First-principles data

Crystal & Space group & System & Method & Workfunction [eV] \\
\hline
C15 HfFe₂(110) slab & - & terminated by a half layer of Fe over HfFe & DFT-r2SCAN & 4.0 \\
Ga3 O2 Sc9(101̄1) slab & P3̄m1, no. 164 & terminated by Sc₃Ga₃ over Sc₆O₂ & DFT-r2SCAN & 3.1 \\
AuBe5-type ZrNi₅(110) slab & - & terminated by a half layer of Ni over ZrNi₃ & DFT-r2SCAN & 4.2 \\
Mn1 Se4 Zr2(001) slab & C2/m, no. 12 & terminated by Se over Zr & DFT-r2SCAN & 4.1 \\
NiB & I41/amd & (001) surface, ending in Ni over B & DFT-r2SCAN & 5.2 \\
Sr2MgPt4Sn3 & P-4m2 & (001) surface, ending in half a plane of Sr over Pt & DFT-r2SCAN & 2.6 \\
Fe2 Nd1 Si2(101) slab & I4/mmm, no. 139 & terminated by Nd over Fe & DFT-r2SCAN & 2.2 \\
Cs1 K2(0001) slab & P6₃/mmc, no. 194 & terminated by K over Cs & DFT-r2SCAN & 2.0 \\
Al3 Hf2 Ir2 Ni1 Sc1(011) slab & Amm2, no. 38 & terminated by Al over HfNiAl, Al and Ir & DFT-r2SCAN & 4.1 \\
ordered NiGe₀.₅Si₀.₅(100) slab & P2₁/m, no. 11 & terminated by Si over 2 Ni & DFT-r2SCAN & 4.9 \\
Ge4 In6 Y11(110) slab & I4/mmm, no. 139 & terminated by a half layer of Ge over 2 In & DFT-r2SCAN & 4.0 \\
Cu1 Ni1(101̄0) slab & P6₃/mmc, no. 194 & terminated by Ni over 2 Cu & DFT-r2SCAN & 4.8 \\